First-principles data

formula  symmetry  case  method  average volume per atom [Å3/atom]
Ni₂GeSi  Pmn2₁  +1.5% biaxial strain in the (001) plane  PET-MAD-S 1.6 (machine-learned potential)  12.7